DFT results

harmonic transition-state theory on optB88-vdW//rev-vdW-DF2 predicts that AlCl* + H* → Al* + HCl* on the Mo(321) surface (remark: the same calculation in rev-vdW-DF2 missed its lab check on barriers; no saddle, and the path may rise further) has a log10 of the forward rate coefficient in s⁻¹ per surface site at 200 °C, for unit coverages of the reactants of -11.1, a log10 of the forward rate coefficient in s⁻¹ per surface site at 300 °C, for unit coverages of the reactants of -6.6 and a log10 of the forward rate coefficient in s⁻¹ per surface site at 400 °C, for unit coverages of the reactants of -3.4.
harmonic transition-state theory on RPBE//rev-vdW-DF2 predicts that the elementary step CH₂CHC(O)CHC* + O* → CHCHC(O)CHC* + OH* on Ru(0001) has a log10 of the forward rate coefficient in s⁻¹ per surface site at 200 °C, for unit coverages of the reactants of -4.1, a log10 of the forward rate coefficient in s⁻¹ per surface site at 300 °C, for unit coverages of the reactants of -1.1, a log10 of the forward rate coefficient in s⁻¹ per surface site at 400 °C, for unit coverages of the reactants of 1.0 and a log10 of the reverse reaction rate per site in s⁻¹ at unit coverages and 300 °C of 2.9.